Simulation summary

La2FeRuGe2 (#11), (2,2) superlattice; r2SCAN meta-GGA; average distance d_avg from Ru to the 4 nearest atoms 2.509 angstrom; average distance d_avg from Fe to the 4 nearest atoms 2.428 angstrom